DFT results

We ran TASK on C4H7BrClNS2 (Cc) (at 2 GPa) and found that its calculated band gap is 2.9 eV.
We ran r²SCAN on Rh2V3 (C2/c) and found that its calculated band gap is 0.0 eV.
We ran SOGGA11 on ordered PbS0.625Se0.125Te0.25 (P2/m) (uniaxially strained by +4.5% along [001], zero transverse strain) and found that its calculated band gap is 0.0 eV.
We ran GAM on ZnHg5S4TeSe (Pm) (at 2 GPa) and found that its calculated band gap is 0.0 eV.
When HfWSi2C4 (P3m1) (P3m1 order with 10% unlike pairs) is calculated with HSE, the calculated band gap is 0.0 eV.
We ran HSE on W2ZnLa2Sr2O12 (R-3) (at the lattice parameters of Ba2La2ZnW2O12) and found that its calculated band gap is 4.7 eV.
We ran MVS on AgIr8 (I4/mmm) and found that its calculated band gap is 0.0 eV.
We ran WC on Sc4CoCu3 (P4/mmm) and found that its calculated band gap is 0.0 eV.
We ran GGA-PBEsol on MnTaSe5 (P2_1/m) (remark: not the ground state) and found that its calculated band gap is 0.0 eV.
We ran LDA on TaPbO3 (Pm-3m) and found that its calculated band gap is 0.0 eV.
When Pt4Cr (P-1) is calculated with PBEsol+SOC, the calculated band gap is 0.0 eV.
When ScGe2SbTe5 (P3m1) (at 2 GPa) is calculated with r²SCAN0 (remark: doubtful), the calculated band gap is 1.0 eV.
We ran HSE12s on ordered Zr0.5Ti0.5S0.5Se1.5 (Pm) and found that its calculated band gap is 0.5 eV.
We ran r²SCAN on CrHfTi (Imma) and found that its calculated band gap is 0.0 eV.
We ran GGA-PBEsol on MnCaPH (P6_3mc) (remark: not the ground state) and found that its calculated band gap is 0.0 eV.
We ran HSE on TlScK2Cl6 (R3) (R3 ordered phase, 30% dissimilar pairs) and found that its calculated band gap is 5.0 eV.
When NbS2 (P63/mmc) (-1% uniaxial strain along [11-20]) is calculated with rVV10, the calculated band gap is 0.0 eV. In the lab, unstrained NbS2 (2H, P63/mmc) shows a band gap of 0 eV (a metal, no gap).
When ordered CaAuAs0.5Sb0.5 (P3m1) (+1% equibiaxial strain in (0001)) is calculated with GGA-PBEsol, the calculated band gap is 0.0 eV.
We ran revTPSS on ordered Ge0.5Sn0.5Te (P4/mmm) and found that its calculated band gap is 0.0 eV.
When BAlPSb (P-4m2) is calculated with HSE (remark: doubtful), the calculated band gap is 0.2 eV.
When CBrF3 (Cmc2_1) (at the lattice parameters of CClF3) is calculated with HSE06+D3, the calculated band gap is 6.7 eV.
We ran r²SCAN on Mn5Te4 (I4/m) (magnetic moments reversed on every other (001) plane) and found that its calculated band gap is 0.0 eV.
When Ti6Y2N (P-3m1) (on the lattice of Ti6In2N) is calculated with r²SCAN+SOC, the calculated band gap is 0.0 eV.
When PdPtFe4 (F-43m) (uniaxial strain ∥ [001]: -1%) is calculated with GGA-PBEsol, the calculated band gap is 0.0 eV.